{"compound": "a-InGaZnO4 (low density, 5.24 g/cc)", "system": "In atom (with a share of the trapped electrons; neighbours O at 2.06, 2.09 and 2.25 Å; nearest metal In at 2.76 Å; 2.13 Å from the defect) at an O vacancy holding one H (charge -1; as H on metal; the missing O was bonded to 2 In and 2 Zn; nearest metals In at 1.5 Å, In at 2.1 Å, Zn at 2.5 Å, Zn at 2.6 Å and Ga at 3.9 Å)", "method": "DFT (r2SCAN)", "remark": "such values missed their lab check, which had only other elements; a learned potential made the glass; metals trap two of the electrons, and in HSE06 such forms are almost never as stable as charge +1; the sign means little, as η is near 1", "indium-115 quadrupolar coupling C_Q [MHz]": -282, "asymmetry parameter of the nuclear quadrupole interaction": 0.99}
{"compound": "amorphous In-Ga-Zn oxide (In:Ga:Zn = 2:1:1)", "system": "In atom (with a share of the trapped electrons; neighbours O at 2.14, 2.20, 2.26, 2.26 and 2.40 Å; nearest metal Zn at 2.85 Å; 2.25 Å from the defect) at an O vacancy (charge 0; the missing O was bonded to 2 In, 1 Ga and 1 Zn; nearest metals Zn at 1.4 Å, In at 2.3 Å, In at 2.4 Å, Ga at 2.4 Å and Zn at 3.5 Å)", "method": "DFT (r2SCAN)", "remark": "such values missed their lab check, which had only other elements; a learned potential made the glass; it may ionize in a larger cell", "indium-115 quadrupolar coupling C_Q [MHz]": -230, "asymmetry parameter of the nuclear quadrupole interaction": 0.63}
{"compound": "amorphous InGaZnO_x (In/Ga/Zn molar ratio 1/2/1)", "system": "In atom (bonded to 5 O; 3.96 Å from the defect) at an O vacancy (charge 0; the missing O was bonded to 1 In, 2 Ga and 1 Zn; nearest metals Ga at 1.6 Å, In at 1.7 Å, Ga at 2.5 Å, Zn at 2.6 Å and In at 3.8 Å)", "method": "DFT (r2SCAN)", "remark": "such values missed their lab check, which had only other elements; a learned potential made the glass", "indium-115 quadrupolar coupling C_Q [MHz]": -301, "asymmetry parameter of the nuclear quadrupole interaction": 0.13}
{"compound": "amorphous In-Ga-Zn oxide (In:Ga:Zn = 3:1:2)", "system": "In atom (bonded to 5 O at 2.02 to 2.25 Å), defect-free, quenched sample 4", "method": "r2SCAN with semicore states", "remark": "such values missed their lab check, which had only other elements; a learned potential made the glass", "indium-115 quadrupolar coupling C_Q [MHz]": -215}
{"compound": "amorphous indium zinc oxide with an atomic In:Zn ratio of 1:1", "system": "In atom (bonded to 6 O; 3.48 Å from the defect) at an O vacancy (charge 0; the missing O was bonded to 1 In and 3 Zn; nearest metals Zn at 1.4 Å, Zn at 1.8 Å, Zn at 1.9 Å, In at 2.3 Å and Zn at 3.0 Å)", "method": "LAK on r2SCAN geometries", "remark": "such values missed their lab check, which had only other elements; a learned potential made the glass; the sign means little, as η is near 1", "indium-115 quadrupolar coupling C_Q [MHz]": 244}
{"compound": "amorphous In2O3 (a-In2O3)", "system": "In atom (neighbours O at 2.03, 2.05, 2.06 and 2.12 Å; nearest metal In at 3.33 Å; 2.32 Å from the defect) at an O vacancy (charge +2; the missing O was bonded to 4 In; nearest metals In at 2.2 Å, In at 2.3 Å, In at 2.3 Å, In at 2.7 Å and In at 3.6 Å)", "method": "LAK on r2SCAN geometries", "remark": "such values missed their lab check, which had only other elements; a learned potential made the glass; includes a lasting rearrangement of the glass", "indium-115 quadrupolar coupling C_Q [MHz]": 165, "asymmetry parameter of the nuclear quadrupole interaction": 0.24}
{"compound": "amorphous InGaZnO_x (In/Ga/Zn molar ratio 1/1/2)", "system": "In atom (bonded to 5 O; to 6 O without the defect; 3.92 Å from the defect) at interstitial H (charge -1; as H on metal; nearest metals Ga at 1.6 Å, Zn at 2.1 Å, Zn at 3.0 Å, In at 3.2 Å and Zn at 3.3 Å)", "method": "DFT (r2SCAN)", "remark": "such values missed their lab check, which had only other elements; a learned potential made the glass; usually not the lowest form at this charge; includes a lasting rearrangement of the glass", "indium-115 quadrupolar coupling C_Q [MHz]": 310, "asymmetry parameter of the nuclear quadrupole interaction": 0.16}
{"compound": "amorphous InGaZnO_x (In/Ga/Zn molar ratio 4/2/3)", "system": "In atom (bonded to 5 O; to 6 O without the defect; 2.27 Å from the defect) at an O vacancy (charge +2; the missing O was bonded to 2 In, 1 Ga and 1 Zn; nearest metals Zn at 2.0 Å, In at 2.3 Å, In at 2.4 Å, Ga at 2.5 Å and Ga at 2.7 Å)", "method": "LAK on r2SCAN geometries", "remark": "such values missed their lab check, which had only other elements; a learned potential made the glass", "indium-115 quadrupolar coupling C_Q [MHz]": 359}
{"compound": "amorphous indium gallium oxide with an atomic In:Ga ratio of 3:1", "system": "In atom (bonded to 5 O; 3.92 Å from the defect) at an O vacancy holding one H (charge +1; as H on metal; the missing O was bonded to 3 In and 1 Ga; nearest metals Ga at 1.7 Å, In at 2.2 Å, In at 2.5 Å, Ga at 3.3 Å and In at 3.4 Å)", "method": "LAK on r2SCAN geometries", "remark": "such values missed their lab check, which had only other elements; a learned potential made the glass; the sign means little, as η is near 1", "indium-115 quadrupolar coupling C_Q [MHz]": 150}
{"compound": "amorphous InGaZnO_x (In/Ga/Zn molar ratio 3/1/1)", "system": "In atom (bonded to 5 O; 3.61 Å from the defect) at interstitial H (charge +1; as a hydroxyl; nearest metals Ga at 2.5 Å, Zn at 2.6 Å, In at 2.7 Å, In at 2.9 Å and In at 3.1 Å)", "method": "HSE06 on r2SCAN geometries", "remark": "such values missed their lab check, which had only other elements; a learned potential made the glass", "indium-115 quadrupolar coupling C_Q [MHz]": 194}
{"compound": "amorphous InGaZnO_x (In/Ga/Zn molar ratio 5/1/3)", "system": "In atom (bonded to 6 O; 3.19 Å from the defect) at an O vacancy holding one H (charge +1; as H on metal; the missing O was bonded to 2 In and 1 Zn; nearest metals In at 2.1 Å, In at 2.1 Å, Zn at 2.2 Å, In at 3.2 Å and Zn at 3.2 Å)", "method": "HSE06 on r2SCAN geometries", "remark": "such values missed their lab check, which had only other elements; a learned potential made the glass; the sign means little, as η is near 1", "indium-115 quadrupolar coupling C_Q [MHz]": -80}